First-principles data

When an O atom (bonded to 1 In, 1 Ga and 1 Zn; 3.98 Å from the defect) at interstitial H (charge +1; as a hydroxyl; nearest metals Zn at 2.3 Å, Ga at 2.6 Å, In at 2.6 Å, In at 2.7 Å and Ga at 2.9 Å) in amorphous InGaZnO_x (In/Ga/Zn molar ratio 2/3/1) is calculated with r2SCAN (remark: not checked against measurements; a learned potential made the glass; without the cell's charged background, about 0.2 eV higher per unit of positive charge; with the core hole its sign may differ), the initial-state O 1s binding-energy shift (relative to its element's mean in the defect-free film) is -0.14 eV and the initial-state O 1s binding-energy shift (relative to the same atom without the defect) is 0.02 eV.